Relaxed structures from a DFT study of N on C's site at the C core of the 30° Shockley partial in SiC (F-43m)

They can include metastable forms and reference structures, such as a clean host or a free molecule. Learned potentials proposed many of the starting structures, and made any amorphous part.

The defect in the dipole's cell (C287NSi288, charge +1), relaxed in r2SCAN:
576
Lattice="16.4965 -15.1155 0.7512 15.6266 15.1155 -0.6638 0 0 12.3218" pbc="T T T"
C 9.608 7.227 -0.273
Si 20.338 5.354 -0.163
C 20.322 7.232 -0.169
Si 11.404 7.85 -0.19
Si 22.091 7.872 -0.224
C 11.424 9.748 -0.17
C 16.852 2.197 -0.052
Si 13.261 2.82 -0.091
Si 18.613 2.833 -0.075
C 13.218 4.708 -0.142
C 18.572 4.716 -0.12
Si 15 5.336 -0.12
C 14.986 7.224 -0.132
Si 16.767 7.852 -0.127
C 16.776 9.74 -0.102
Si 13.221 10.369 -0.109
Si 18.555 10.367 -0.121
C 18.589 12.254 -0.068
Si 11.596 0.301 0.039
Si 16.933 0.312 0.034
C 13.269 12.262 -0.039
Si 15.072 12.897 -0.018
C 9.841 -0.348 0.106
Si 9.953 -2.228 0.222
Si 20.636 -2.192 0.184
C 22.521 -5.335 0.32
C 24.323 -2.76 0.338
Si 8.229 -4.754 0.376
Si 24.315 -4.69 0.389
C 8.213 -2.886 0.381
C 6.458 -5.376 0.459
Si 4.739 -2.231 0.551
Si 26.153 -2.191 0.64
C 4.841 -0.339 0.683
Si 3.107 0.31 0.747
C 31.685 -0.322 0.846
C 26.313 -0.291 0.925
Si 29.935 0.32 0.892
C 3.252 2.204 0.916
Si 5.07 2.81 0.981
Si 26.542 2.906 1.129
C 5.103 4.706 1.061
C 26.547 4.77 1.166
Si 6.906 5.313 1.189
Si 8.708 7.866 1.241
C 8.745 2.117 1.325
C 24.766 2.338 1.266
C 10.514 4.688 1.329
Si 22.992 5.394 1.289
C 22.983 7.26 1.298
Si 24.757 0.528 1.449
Si 10.546 2.79 1.387
Si 21.263 2.855 1.407
C 15.901 4.71 1.428
C 21.235 4.733 1.369
Si 12.307 5.326 1.381
Si 17.674 5.342 1.419
C 12.301 7.221 1.364
C 17.658 7.226 1.409
Si 14.091 7.848 1.405
Si 19.432 7.856 1.383
C 14.106 9.741 1.431
C 19.434 9.739 1.405
Si 15.894 10.369 1.448
C 23.133 -0.299 1.543
C 14.174 2.194 1.471
C 19.515 2.206 1.47
Si 15.945 2.825 1.474
C 15.938 12.26 1.508
Si 17.729 12.895 1.498
C 12.499 -0.326 1.6
C 17.848 -0.318 1.586
Si 8.903 0.249 1.633
Si 14.263 0.309 1.572
Si 19.6 0.323 1.56
C 14.405 -12.901 1.69
Si 16.192 -12.271 1.671
C 16.233 -10.381 1.731
Si 18.021 -9.755 1.744
C 14.447 -5.346 1.75
Si 16.221 -4.719 1.737
C 16.174 -2.833 1.686
Si 12.598 -2.21 1.696
Si 17.942 -2.203 1.685
Si 12.696 -9.731 1.776
C 12.692 -7.854 1.794
C 18.034 -7.864 1.766
Si 14.467 -7.229 1.764
Si 19.822 -7.241 1.802
C 19.814 -5.346 1.782
Si 10.884 -4.727 1.808
Si 21.6 -4.716 1.831
C 10.842 -2.847 1.766
C 21.566 -2.819 1.769
Si 23.346 -2.176 1.802
C 23.416 -7.889 1.919
Si 9.132 -7.233 1.89
C 9.116 -5.36 1.901
Si 7.343 -2.251 1.946
N 7.345 -0.491 1.942
C 25.219 -5.333 1.965
Si 5.579 -4.752 2.021
Si 27.026 -4.733 2.109
C 5.592 -2.872 2.064
C 27.063 -2.833 2.181
Si 5.8 0.263 2.239
Si 28.885 -2.219 2.258
C 2.209 -0.325 2.273
Si 0.455 0.315 2.321
C 29.021 -0.321 2.408
Si 27.301 0.341 2.487
C 5.983 2.146 2.525
C 27.383 2.231 2.641
Si 25.663 5.392 2.727
Si 7.804 2.745 2.793
Si 23.878 2.948 2.826
C 7.809 4.662 2.769
C 23.88 4.793 2.815
Si 9.603 5.315 2.842
C 9.607 7.225 2.808
C 22.159 2.23 2.949
C 13.216 4.705 2.939
Si 20.338 5.354 2.917
C 14.985 7.223 2.949
C 20.323 7.232 2.911
Si 11.402 7.85 2.891
Si 22.093 7.87 2.856
C 11.419 9.751 2.91
C 11.479 2.178 2.965
C 16.853 2.197 3.025
Si 13.26 2.817 2.99
Si 18.613 2.834 3.004
C 18.572 4.716 2.958
Si 14.999 5.335 2.96
Si 16.767 7.851 2.954
C 16.776 9.739 2.978
Si 13.217 10.369 2.972
Si 18.556 10.367 2.963
C 13.259 12.264 3.042
C 18.591 12.257 3.017
C 15.184 -0.321 3.119
C 20.495 -0.31 3.128
Si 11.589 0.294 3.131
Si 16.939 0.312 3.108
Si 22.217 0.35 3.062
Si 15.06 12.897 3.062
C 17.064 -12.905 3.2
Si 13.54 -12.259 3.249
Si 18.862 -12.278 3.214
C 13.508 -2.84 3.236
Si 15.268 -2.206 3.211
C 9.82 -0.353 3.212
C 13.569 -10.374 3.301
C 18.907 -10.386 3.284
Si 20.704 -9.768 3.34
Si 15.351 -9.747 3.28
C 15.356 -7.86 3.3
Si 11.803 -7.232 3.345
Si 17.138 -7.234 3.301
C 11.784 -5.356 3.334
C 17.122 -5.346 3.287
Si 13.551 -4.722 3.289
Si 18.902 -4.721 3.305
C 18.857 -2.832 3.25
Si 9.952 -2.227 3.317
Si 20.63 -2.198 3.269
C 10.03 -7.861 3.403
C 20.722 -7.869 3.356
Si 22.516 -7.246 3.432
C 22.521 -5.333 3.4
C 24.326 -2.759 3.418
C 6.458 -5.375 3.54
Si 8.226 -4.745 3.464
Si 24.315 -4.692 3.47
C 8.198 -2.855 3.479
Si 4.749 -2.236 3.648
Si 26.167 -2.201 3.718
C 4.892 -0.344 3.767
Si 3.124 0.306 3.83
C 31.656 -0.322 3.924
C 26.373 -0.31 4.002
Si 29.91 0.321 3.978
C 3.253 2.201 3.996
Si 24.751 0.527 4.101
Si 5.067 2.808 4.061
C 5.102 4.707 4.136
Si 26.545 2.908 4.214
C 26.548 4.77 4.246
C 24.777 2.333 4.341
Si 6.904 5.316 4.269
Si 8.707 7.867 4.322
C 8.748 2.121 4.413
C 10.516 4.689 4.411
C 21.232 4.731 4.449
Si 22.99 5.392 4.375
C 12.301 7.221 4.444
C 22.984 7.253 4.376
C 14.183 2.194 4.549
C 19.509 2.205 4.55
Si 10.55 2.791 4.47
Si 21.257 2.854 4.493
C 15.903 4.71 4.508
Si 12.308 5.327 4.462
Si 17.675 5.34 4.499
C 17.656 7.222 4.49
Si 14.09 7.848 4.485
Si 19.43 7.85 4.464
C 14.104 9.74 4.51
C 19.427 9.728 4.487
Si 15.891 10.368 4.527
C 23.189 -0.278 4.624
Si 14.287 0.308 4.642
Si 19.585 0.322 4.647
Si 15.95 2.826 4.553
C 15.929 12.259 4.585
Si 17.715 12.896 4.576
C 12.542 -0.33 4.662
C 17.838 -0.319 4.667
C 14.395 -12.9 4.771
Si 16.185 -12.269 4.752
C 16.229 -10.38 4.811
Si 18.018 -9.752 4.824
C 18.032 -7.861 4.846
Si 14.467 -7.229 4.845
C 14.446 -5.347 4.831
Si 16.219 -4.719 4.818
C 10.866 -2.866 4.833
C 16.172 -2.834 4.767
C 21.572 -2.811 4.849
Si 12.615 -2.215 4.77
Si 17.938 -2.204 4.767
Si 8.927 0.249 4.805
Si 12.696 -9.731 4.858
C 12.691 -7.855 4.876
Si 19.821 -7.238 4.883
C 19.814 -5.343 4.863
Si 10.893 -4.743 4.881
Si 21.602 -4.711 4.913
Si 23.359 -2.161 4.887
C 23.415 -7.888 4.999
Si 9.139 -7.255 4.959
C 9.133 -5.397 4.958
C 25.218 -5.333 5.047
Si 5.573 -4.769 5.106
Si 7.34 -2.306 5.107
Si 27.022 -4.729 5.193
C 5.575 -2.903 5.158
C 27.055 -2.827 5.271
Si 28.874 -2.212 5.343
C 2.183 -0.323 5.336
Si 0.44 0.317 5.388
Si 5.711 0.287 5.39
C 28.989 -0.313 5.501
Si 27.246 0.351 5.599
C 5.954 2.174 5.613
C 7.338 -0.496 5.677
C 27.373 2.236 5.727
C 7.807 4.67 5.847
Si 25.658 5.387 5.812
Si 7.798 2.754 5.87
Si 23.881 2.914 5.907
C 23.88 4.777 5.891
Si 9.604 5.319 5.922
C 9.607 7.228 5.888
Si 22.092 7.859 5.935
C 11.502 2.183 6.041
C 22.154 2.226 6.024
C 13.223 4.71 6.018
C 18.572 4.714 6.04
Si 15.003 5.337 6.04
Si 20.337 5.349 5.999
C 14.986 7.224 6.029
C 20.322 7.225 5.991
Si 11.403 7.852 5.97
Si 16.766 7.851 6.034
C 11.421 9.751 5.989
Si 18.548 10.362 6.041
Si 22.238 0.347 6.131
C 16.854 2.197 6.108
Si 13.273 2.824 6.068
Si 18.614 2.832 6.086
C 16.77 9.737 6.058
Si 13.218 10.37 6.051
C 18.567 12.247 6.094
C 13.262 12.264 6.119
Si 15.062 12.898 6.142
C 15.184 -0.32 6.207
C 20.496 -0.306 6.192
Si 11.673 0.297 6.191
Si 16.938 0.312 6.193
C 17.058 -12.903 6.277
Si 13.531 -12.26 6.333
Si 18.857 -12.274 6.293
C 13.509 -2.839 6.321
C 18.855 -2.831 6.33
Si 15.269 -2.205 6.295
Si 20.628 -2.192 6.347
C 9.979 -0.368 6.253
C 13.566 -10.374 6.384
C 18.905 -10.384 6.362
Si 20.703 -9.769 6.419
Si 15.348 -9.747 6.362
C 15.355 -7.86 6.382
C 20.721 -7.87 6.436
Si 11.801 -7.234 6.429
Si 17.136 -7.234 6.383
C 11.783 -5.357 6.418
C 17.121 -5.346 6.368
Si 13.551 -4.722 6.372
Si 18.901 -4.72 6.386
Si 9.993 -2.257 6.381
C 10.027 -7.863 6.488
Si 22.515 -7.245 6.512
C 22.519 -5.334 6.481
Si 8.258 -4.823 6.526
C 8.279 -3.003 6.518
C 24.319 -2.762 6.5
C 6.465 -5.395 6.616
Si 24.313 -4.689 6.551
Si 4.706 -2.234 6.717
Si 26.148 -2.177 6.809
C 4.731 -0.339 6.838
Si 3.044 0.318 6.914
C 31.666 -0.321 7.003
C 26.296 -0.282 7.101
Si 29.919 0.322 7.053
C 3.234 2.21 7.079
Si 5.059 2.816 7.143
C 5.098 4.711 7.223
Si 26.523 2.902 7.3
C 26.544 4.769 7.332
Si 6.904 5.318 7.349
C 7.373 -0.509 7.427
C 24.75 2.349 7.42
Si 8.708 7.87 7.402
C 8.789 2.144 7.47
Si 10.569 2.809 7.54
C 10.526 4.702 7.487
C 21.234 4.728 7.53
Si 12.314 5.334 7.541
Si 22.992 5.389 7.452
C 12.304 7.227 7.524
C 22.985 7.252 7.457
Si 19.432 7.851 7.542
C 14.185 2.196 7.632
C 19.514 2.205 7.633
Si 15.952 2.827 7.636
Si 21.264 2.849 7.572
C 15.904 4.712 7.589
Si 17.676 5.341 7.58
C 17.658 7.224 7.57
Si 14.092 7.852 7.565
C 14.104 9.743 7.591
C 19.431 9.73 7.562
Si 15.891 10.369 7.608
C 23.088 -0.31 7.666
Si 9.012 0.265 7.703
Si 14.29 0.311 7.737
Si 19.594 0.321 7.723
C 15.928 12.26 7.668
Si 17.714 12.895 7.659
Si 16.184 -12.269 7.833
Si 17.94 -2.204 7.848
C 12.546 -0.326 7.762
C 17.843 -0.318 7.751
Si 24.725 0.531 7.75
C 14.396 -12.9 7.851
C 16.229 -10.38 7.892
Si 18.017 -9.753 7.905
Si 12.692 -9.733 7.941
C 18.031 -7.863 7.927
Si 14.466 -7.229 7.927
C 14.446 -5.346 7.914
C 19.811 -5.347 7.944
Si 16.219 -4.719 7.9
C 10.868 -2.861 7.927
C 16.173 -2.833 7.851
C 21.556 -2.823 7.929
Si 12.618 -2.211 7.859
C 12.69 -7.855 7.959
Si 19.819 -7.24 7.963
Si 10.893 -4.74 7.97
Si 21.596 -4.716 7.993
Si 7.367 -2.316 7.996
Si 23.332 -2.164 7.954
C 23.415 -7.886 8.08
Si 9.14 -7.256 8.053
C 9.135 -5.399 8.059
C 25.219 -5.33 8.126
Si 5.577 -4.765 8.172
C 5.591 -2.894 8.202
Si 27.025 -4.728 8.27
C 27.064 -2.831 8.343
Si 5.799 0.265 8.292
Si 28.884 -2.216 8.42
C 2.174 -0.326 8.439
Si 0.434 0.317 8.485
C 29.028 -0.32 8.573
Si 27.3 0.329 8.658
C 5.994 2.149 8.671
C 27.378 2.228 8.805
Si 7.822 2.751 8.932
C 7.814 4.668 8.922
Si 25.661 5.395 8.897
Si 23.888 2.954 8.992
C 23.877 4.803 8.981
Si 9.608 5.322 8.999
C 9.609 7.23 8.968
Si 22.093 7.867 9.014
C 11.492 2.188 9.12
C 22.164 2.226 9.11
Si 13.269 2.823 9.149
C 13.222 4.711 9.098
C 18.574 4.715 9.121
Si 15.003 5.338 9.12
Si 20.34 5.352 9.078
C 14.988 7.225 9.109
C 20.323 7.229 9.071
Si 11.404 7.854 9.051
Si 16.768 7.853 9.114
C 16.776 9.74 9.137
C 11.421 9.752 9.071
Si 13.218 10.371 9.134
Si 18.556 10.366 9.118
Si 22.221 0.336 9.216
C 16.855 2.198 9.19
Si 18.615 2.833 9.167
C 13.261 12.265 9.204
C 18.593 12.256 9.167
Si 15.062 12.898 9.226
C 9.859 -0.346 9.308
C 15.186 -0.319 9.295
C 20.489 -0.31 9.29
Si 11.614 0.304 9.266
Si 16.942 0.313 9.278
C 17.056 -12.903 9.361
Si 13.532 -12.261 9.412
Si 18.856 -12.273 9.376
C 18.905 -10.383 9.446
Si 15.349 -9.747 9.443
C 17.121 -5.346 9.45
C 13.508 -2.837 9.407
C 18.855 -2.832 9.413
Si 15.27 -2.204 9.379
Si 20.627 -2.197 9.43
C 13.567 -10.374 9.464
Si 20.703 -9.766 9.503
C 15.355 -7.86 9.463
C 20.722 -7.867 9.518
Si 11.802 -7.229 9.513
Si 17.137 -7.234 9.464
C 11.783 -5.353 9.504
Si 13.551 -4.719 9.455
Si 18.901 -4.721 9.467
Si 9.958 -2.227 9.451
C 10.029 -7.857 9.578
Si 22.517 -7.243 9.593
C 22.522 -5.331 9.561
Si 8.231 -4.759 9.595
Si 24.317 -4.682 9.629
C 8.212 -2.879 9.57
C 24.331 -2.749 9.575
C 6.459 -5.38 9.694
Si 4.755 -2.241 9.781
Si 26.179 -2.189 9.885
C 4.898 -0.348 9.871
Si 3.129 0.307 9.967
C 31.661 -0.322 10.095
Si 29.916 0.32 10.144
Si 24.776 0.53 10.127
C 3.259 2.2 10.15
C 26.42 -0.316 10.197
Si 5.078 2.803 10.211
C 5.106 4.703 10.295
Si 26.541 2.91 10.38
C 26.552 4.775 10.412
Si 6.908 5.313 10.426
C 24.784 2.344 10.508
Si 22.992 5.398 10.538
C 22.982 7.263 10.542
Si 8.708 7.869 10.482
C 8.773 2.154 10.554
Si 10.56 2.811 10.622
C 10.524 4.703 10.568
C 21.235 4.733 10.612
Si 12.313 5.334 10.621
C 12.304 7.226 10.604
Si 14.093 7.851 10.646
Si 19.43 7.851 10.623
C 19.428 9.729 10.644
C 14.177 2.195 10.713
C 19.514 2.206 10.714
Si 15.948 2.825 10.716
Si 21.265 2.853 10.651
C 15.902 4.71 10.67
Si 17.675 5.34 10.66
C 17.657 7.223 10.65
C 14.108 9.743 10.671
Si 15.896 10.37 10.688
C 15.941 12.261 10.746
Si 17.733 12.896 10.733
C 12.506 -0.324 10.835
C 17.843 -0.318 10.837
C 23.204 -0.271 10.778
Si 8.958 0.289 10.816
Si 14.268 0.31 10.812
Si 19.593 0.322 10.811
C 14.397 -12.901 10.932
Si 16.185 -12.269 10.914
C 16.173 -2.833 10.933
Si 12.601 -2.208 10.935
Si 17.94 -2.203 10.931
C 16.23 -10.38 10.974
Si 18.019 -9.752 10.987
Si 12.697 -9.729 11.021
C 12.693 -7.851 11.041
C 18.033 -7.861 11.008
Si 14.468 -7.228 11.008
Si 19.822 -7.238 11.044
C 14.447 -5.345 10.996
C 19.816 -5.343 11.024
Si 10.884 -4.726 11.047
Si 16.22 -4.718 10.982
C 10.844 -2.846 10.998
C 21.576 -2.81 11.009
Si 23.363 -2.147 11.039
Si 9.131 -7.232 11.129
C 9.115 -5.358 11.131
Si 21.604 -4.709 11.072
C 7.353 -0.487 11.126
C 23.417 -7.889 11.159
C 25.219 -5.331 11.207
Si 7.341 -2.308 11.158
Si 5.572 -4.766 11.258
C 5.581 -2.902 11.298
Si 27.025 -4.732 11.355
C 27.063 -2.835 11.435
Si 28.882 -2.213 11.508
C 2.22 -0.324 11.498
Si 5.765 0.293 11.499
Si 0.463 0.315 11.553
C 29.013 -0.316 11.674
Si 27.272 0.342 11.741
C 5.972 2.171 11.767
C 27.384 2.232 11.888
Si 7.805 2.749 12.022
C 7.811 4.666 12.007
Si 25.659 5.397 11.971
Si 23.894 2.917 12.053
C 23.884 4.781 12.057
Si 9.605 5.318 12.081
C 11.481 2.184 12.204
C 22.165 2.232 12.188
Si 22.262 0.357 12.277
C 17.068 -12.905 12.437
C 15.172 -0.319 12.371
C 20.519 -0.304 12.362
Si 13.537 -12.261 12.494
Si 18.867 -12.279 12.452
C 13.57 -10.374 12.545
C 18.91 -10.387 12.523
Si 15.351 -9.747 12.523
C 15.358 -7.86 12.543
Si 17.139 -7.234 12.544
C 17.124 -5.345 12.529
Si 13.547 -4.718 12.533
Si 18.905 -4.719 12.546
C 13.498 -2.835 12.484
C 18.862 -2.829 12.492
Si 15.263 -2.204 12.457
Si 20.707 -9.773 12.58
C 20.724 -7.872 12.597
Si 11.799 -7.225 12.59
C 11.776 -5.347 12.581
C 10.023 -7.847 12.652
Si 22.517 -7.247 12.673
